With HISS, we obtain for a Zn dopant on an In site (next to 2 In and 10 Ir) in In₃Ir₅ [Cmmm] (16.7% Zn-doped) a D(E) averaged from about 0.4 eV below to about 0.4 eV above EF of 0.436 states/eV per atom.
With HSE03, we obtain for neutral antisite Ni on the Co sublattice in Ni₂CoMoSi₅ [I4̄m2] (45-site supercell) a D(E) averaged from about 0.4 eV below to about 0.4 eV above EF of 0.318 states/eV per atom.
Calculations on neutral antisite Rh on the Zr sublattice in Rh₂MnZr [Fm3̄m] (32-site supercell) with LDA yield a D(E) averaged from about 0.4 eV below to about 0.4 eV above EF of 0.633 states/eV per atom, a spin polarisation in the vicinity of the Fermi level of -0.78 %, a total spin magnetic moment of the cell of 36.84 μB and a highest spin magnetic moment among all atomic sites of 3.765 μB.
Calculations on a 2D sheet of VMoS₃Se with PBEsol yield a D(E) averaged from about 0.4 eV below to about 0.4 eV above EF of 0.579 states/eV per atom.
Calculations on a neutral vacancy on the Cu sublattice in Al₂CuNiCo [P3m1] (30-site supercell) with r2SCAN-L yield a D(E) averaged from about 0.4 eV below to about 0.4 eV above EF of 0.629 states/eV per atom.
With r2SCAN, we obtain for Ba2MnO4 [I4/mmm] (remark: not the ground state) a D(E) averaged from about 0.4 eV below to about 0.4 eV above EF of 0.287 states/eV per atom, a spin polarisation in the vicinity of the Fermi level of 34.62 % and a highest spin magnetic moment among all atomic sites of 2.631 μB.
Calculations on an Ag dopant on an In site in fluorite-type In₂Au (6.25% Ag-doped) with MVS yield a D(E) averaged from about 0.4 eV below to about 0.4 eV above EF of 0.312 states/eV per atom.
Calculations on a Co dopant on a Ni site in NiPd₃ [C2/m] (substitution level 1/8) with r2SCAN yield a D(E) averaged from about 0.4 eV below to about 0.4 eV above EF of 1.006 states/eV per atom, a spin polarisation in the vicinity of the Fermi level of -48.06 %, a total spin magnetic moment of the cell of 17.9 μB and a highest spin magnetic moment among all atomic sites of 2.335 μB.
With LDA, we obtain for the neutral O interstitial in AgYMg₂ [Cmcm] (32-site supercell) a D(E) averaged from about 0.4 eV below to about 0.4 eV above EF of 0.586 states/eV per atom.
With PBEsol, we obtain for Zn₂Mg₂S₃Se [P4/mmm] a D(E) averaged from about 0.4 eV below to about 0.4 eV above EF of 0.174 states/eV per atom, a G_VRH of 50.61 GPa, an isotropic Young's modulus in the Voigt–Reuss–Hill (VRH) scheme of 126.3 GPa, an elastic constant C11 of 147.4 GPa, an elastic constant C12 of 48.36 GPa and an elastic constant C13 of 50.62 GPa.
Calculations on neutral antisite Al on the Ir sublattice in Al₄Ni₂IrRu [R3̄m] (32-site supercell) with HSE06 yield a D(E) averaged from about 0.4 eV below to about 0.4 eV above EF of 0.377 states/eV per atom.
With r2SCAN, we obtain for a Ni dopant on a Pd site (9-fold site) in Al₆Pd₄Ca [P6̄m2] (substitution level 1/12) a D(E) averaged from about 0.4 eV below to about 0.4 eV above EF of 0.327 states/eV per atom.
Calculations on the neutral He interstitial in AlAuMoTi [Pmmm] (32-site supercell) with r2SCAN yield a D(E) averaged from about 0.4 eV below to about 0.4 eV above EF of 0.519 states/eV per atom.
With vdW-DF-C09, we obtain for Pd₂Ca₃ [R3̄] a D(E) averaged from about 0.4 eV below to about 0.4 eV above EF of 0.422 states/eV per atom.
With PBEsol, we obtain for EuFe4P12 [Im-3] a D(E) averaged from about 0.4 eV below to about 0.4 eV above EF of 0.657 states/eV per atom, a spin polarisation in the vicinity of the Fermi level of 39.46 % and a highest spin magnetic moment among all atomic sites of 6.519 μB.
With r2SCAN+rVV10, we obtain for a Ru dopant on a Fe site in Co₂FeScSb₂ [Pmn2₁] (substitution level 1/4) a D(E) averaged from about 0.4 eV below to about 0.4 eV above EF of 0.414 states/eV per atom, a spin polarisation in the vicinity of the Fermi level of 43.43 %, a total spin magnetic moment of the cell of 12.01 μB and a highest spin magnetic moment among all atomic sites of 3.189 μB.